Computed values

Task: estimate the r2SCAN+rVV10 result for a (11$\bar{2}$0)-oriented surface of CsYMnBr$_6$ (P312) (slab thickness = 3.5 Å).
Answer: largest spin moment on one atom 4.438 μB

Task: estimate the DFT (r2SCAN) result for a Si dopant on an As site in Cs$_2$Sr$_2$PAs (P4mm) (25% Si substitution) (remark: doubtful: differences from other cells or methods may come from unequal k-meshes, smearings or other settings).
Answer: largest spin moment on one atom 0.476 μB